{"compound": "Pt9CoFe2", "space_group": "P4/mmm", "method": "r2SCAN meta-GGA", "Fe-3d N(EF) per eV per Fe atom": 0.38, "Co-3d N(EF) per eV per Co atom": 0.45, "Pt-5d N(EF) per eV per Pt atom": 0.81}
{"compound": "NpY3Li4Se8", "space_group": "R-3m", "method": "r2SCAN meta-GGA", "number of electrons in occupied 4d states per Y atom": 1.8, "number of electrons in occupied 6d states per Np atom": 2.0, "number of electrons in occupied 5f states per Np atom": 4.2, "centre of gravity of the occupied Np 5f states with respect to the top of the valence band [eV]": -0.36, "number of electrons in occupied 4p states per Se atom": 4.8, "centre of gravity of the occupied Se 4p states with respect to the top of the valence band [eV]": -2.82}
{"compound": "CuPr2BaO5", "space_group": "P4/mbm", "method": "r²SCAN+U", "EFG tensor eigenvalue Vzz for Ba [×10²¹ V/m²]": -7.01, "η of the EFG at Ba": 0.00, "Ba NQCC (absolute value) [MHz]": 40.0, "highest ν_NQR(Ba) [MHz]": 20.0, "EFG tensor eigenvalue Vzz for Cu [×10²¹ V/m²]": -1.19, "η of the EFG at Cu": 1}
{"compound": "SnHg2Se4", "space_group": "I-4", "method": "r²SCAN+rVV10", "EFG tensor eigenvalue Vzz for Sn [×10²¹ V/m²]": -1.66, "η of the EFG at Sn": 0.00, "EFG tensor eigenvalue Vzz for Se [×10²¹ V/m²]": 19.5, "η of the EFG at Se": 0.67}
{"compound": "PbHgNa2", "space_group": "F-43m", "method": "r2SCAN meta-GGA", "density of states at the Fermi energy [per eV per atom]": 0.14}
{"compound": "BaCsPSe4", "space_group": "P21/m", "method": "r²SCAN+rVV10", "E_hull [meV per atom]": 0.0, "atomization energy per atom [eV/atom]": 3.74, "calculated density [g/cm3]": 4.49}
{"compound": "Nb14WAu", "space_group": "Cmmm", "method": "r2SCAN meta-GGA", "nearest-neighbour Nb–Nb distance [Å]": 2.78, "nearest-neighbour bond length d(Nb–W) [Å]": 2.78, "nearest-neighbour bond length d(Nb–Au) [Å]": 2.85}
{"compound": "Zr2YbF11", "space_group": "Ibam", "method": "r2SCAN meta-GGA", "EFG tensor eigenvalue Vzz for Zr [×10²¹ V/m²]": -6.56, "η of the EFG at Zr": 0.58, "Zr NQCC (absolute value) [MHz]": 27.9, "highest ν_NQR(Zr) [MHz]": 7.92}
{"compound": "Rb2PbSnSb2", "space_group": "P3m1", "method": "HSE06 hybrid DFT", "computed VBM–CBM gap [eV]": 0.6}
{"compound": "Ag5Y2", "space_group": "Ibam", "method": "r2SCAN meta-GGA", "intraband plasma frequency [eV]": 3.54, "root mean square (RMS) electron velocity on the Fermi surface [×10⁵ m/s]": 3.91, "electrical resistivity times electron MFP [×10⁻¹⁶ Ω m²]": 16.8, "minimum plasma frequency [eV]": 3.28, "max. plasma freq. [eV]": 3.85, "ρλ product along the best axis [×10⁻¹⁶ Ω m²]": 14.3}
{"compound": "NiCo2Ti6", "space_group": "Fmmm", "method": "r2SCAN meta-GGA", "remark": "metallic, and in good metals electrons carry most of the heat", "B/G ratio": 1.91, "longitudinal sound velocity vL [km s⁻¹]": 6.39, "transverse elastic wave velocity vt [km s⁻¹]": 3.55, "Debye velocity [km s⁻¹]": 3.95, "T_Debye [K]": 483, "minimal lattice thermal conductivity (k_min) [W/m-K]": 1.3}
{"compound": "OsCl3F", "space_group": "Pmma", "method": "r²SCAN+rVV10", "volume per atom [A^3/atom]": 20}
{"compound": "AlCo5Ti4", "space_group": "P4/mmm", "method": "r2SCAN meta-GGA", "volume per atom [A^3/atom]": 13}
{"compound": "Ir2ZrScCa", "space_group": "I-4m2", "method": "r2SCAN meta-GGA", "ε′(633 nm)": 3.9, "absorptive part ε2 of the complex permittivity for 633 nm light": 19}
{"compound": "K2AsTe2", "space_group": "Pnma", "method": "r²SCAN+rVV10", "energy separation ΔE to the next valence band [eV]": 0.00}
{"compound": "SnAu3Sr2Ge4", "space_group": "P-4m2", "method": "r2SCAN meta-GGA", "unscreened Drude ħω_p [eV]": 3.49, "smallest eigenvalue of the unscreened plasma frequency tensor [eV]": 2.21, "lowest volume plasmon energy Ep [eV]": 12.82, "opaque-surface solar absorptance α_sol [%]": 39, "daylight transmission at 10 nm thickness [%]": 25, "hyperbolic spectral bandwidth Δ(ħω) [eV]": 0.00}
{"compound": "K2Mo2O3(O2)4·4H2O", "space_group": "P-1", "method": "r2SCAN meta-GGA", "bandgap (r2SCAN, SOC not included) [eV]": 2.83}
{"compound": "VMo2Cr3", "space_group": "Cmmm", "method": "r2SCAN meta-GGA", "CIELAB lightness": 82, "colour parameter a*": 0.00, "CIELAB yellow-blue coordinate b*": 1, "CIELAB chroma": 1}
{"compound": "Ni7As2Te", "space_group": "I4/mmm", "method": "r2SCAN meta-GGA", "volume-specific absorption cross-section σ_abs/V of a small sphere in H₂O (400–700 nm) [μm²/μm³]": 19, "volume-specific absorption cross-section σ_abs/V of a small sphere in H₂O (700–1350 nm) [μm²/μm³]": 6.6}
{"compound": "Ga2Cr3V3", "space_group": "R32", "method": "r2SCAN meta-GGA", "intraband plasma frequency [eV]": 2.48, "root mean square (RMS) electron velocity on the Fermi surface [×10⁵ m/s]": 2.69, "electrical resistivity times electron MFP [×10⁻¹⁶ Ω m²]": 23.2, "minimum plasma frequency [eV]": 2.17, "max. plasma freq. [eV]": 2.63, "ρλ product along the best axis [×10⁻¹⁶ Ω m²]": 21.8}
{"compound": "V3W(PO4)6", "space_group": "P1", "method": "r²SCAN+U", "spin splitting between the valence band edges [eV]": 1.06, "onset of opposite-spin states above the bottom of the conduction band [eV]": 0.73}
{"compound": "Ga9InZn2", "space_group": "P6/mmm", "method": "r2SCAN meta-GGA", "CIELAB lightness": 94, "colour parameter a*": 0.00, "CIELAB yellow-blue coordinate b*": 0.00, "CIELAB chroma": 0.00}
{"compound": "Tl2MoBr6", "space_group": "I4/m", "method": "r²SCAN+U+rVV10", "EFG tensor eigenvalue Vzz for Tl [×10²¹ V/m²]": -1.98, "η of the EFG at Tl": 0.01, "EFG tensor eigenvalue Vzz for Mo [×10²¹ V/m²]": -11.1, "η of the EFG at Mo": 0.00, "Mo NQCC (absolute value) [MHz]": 5.91, "highest ν_NQR(Mo) [MHz]": 1.77}
{"compound": "TbNb6Sn6", "space_group": "P6/mmm", "system": "119Sn Mössbauer spectrum", "method": "r2SCAN meta-GGA", "mean isomer shift δ with respect to CaSnO3 or SnO2 [mm/s]": 1.80}
{"compound": "TlFr2F4", "space_group": "I4/mmm", "method": "r2SCAN meta-GGA", "unscreened Drude ħω_p [eV]": 2.16, "smallest eigenvalue of the unscreened plasma frequency tensor [eV]": 0.32, "lowest volume plasmon energy Ep [eV]": 1.58, "interband transition threshold [eV]": 4.66, "width of the transparent region above the plasmon frequency [eV]": 3.07, "opaque-surface solar absorptance α_sol [%]": 73}
{"compound": "Pu2SbTe", "space_group": "P4/mmm", "method": "r²SCAN+rVV10", "volume-specific absorption cross-section σ_abs/V of a small sphere in H₂O (400–700 nm) [μm²/μm³]": 14, "volume-specific absorption cross-section σ_abs/V of a small sphere in H₂O (700–1350 nm) [μm²/μm³]": 7.2}
{"compound": "NbLi6RbO6", "space_group": "R-3m", "method": "r2SCAN meta-GGA", "nearest-neighbour bond length d(Li–O) [Å]": 1.94, "nearest-neighbour bond length d(Nb–O) [Å]": 2.02, "nearest-neighbour bond length d(Rb–Li) [Å]": 2.97}
{"compound": "Y5Au", "space_group": "C2/m", "method": "r2SCAN meta-GGA", "Y-4d N(EF) per eV per Y atom": 0.89, "Au-5d N(EF) per eV per Au atom": 0.11}
{"compound": "Rh2ZnIn", "space_group": "Fm-3m", "method": "r2SCAN meta-GGA", "number of electrons in occupied 5p states per In atom": 2.3, "occupied In 5p band centre relative to EF [eV]": -3.69}
{"compound": "HfCu2RbCl8", "space_group": "P-1", "method": "HSE06 hybrid DFT", "magnitude of the largest Cu magnetic moment within atomic spheres [Bohr magnetons]": 0.35}
{"compound": "IrF3 (iridium(III) fluoride)", "space_group": "C2/m", "method": "r²SCAN + spin-orbit coupling", "VB spin splitting [meV]": 0.00, "valence-band spin-splitting coefficient α [eV Å]": 0.00, "magnitude of the conduction-band spin splitting [meV]": 0.00, "coefficient α of the linear-in-k spin splitting in the conduction band [eV Å]": 0.00}
{"compound": "GdScO3", "space_group": "R-3c", "method": "r2SCAN meta-GGA", "average volume of gadolinium atoms by Bader partitioning [Å^3]": 15.2, "average volume of scandium atoms by Bader partitioning [Å^3]": 7.9, "average volume of oxygen atoms by Bader partitioning [Å^3]": 13.3}